First-principles data

the Σ19 (116)[1-10] symmetric tilt grain boundary in bcc W
functional: r²SCAN
shortest W-W distance: 2.58 Å